Simulation summary

crystal & case & theory & remark & d(O_ads–Ti_surf), shortest [Å] & elevation of the precursor's Ru above the highest non-hydrogen atom of the undisturbed layer [Å] & total Bader charge of the adsorbed molecule [e] \\
\hline
TiN (100), bare & tricarbonyl(trimethylenemethane)ruthenium adsorbed on a full inhibitor layer of pinacolborane (bound by HBpin → HBpin*; 2.2 per nm²), less one molecule per cell,, 1.78 nm² supercell & r2SCAN+rVV10 & its electronic state is in doubt; the inhibitors move aside, over an unknown barrier & 2.43 & -0.3 & -0.13 \\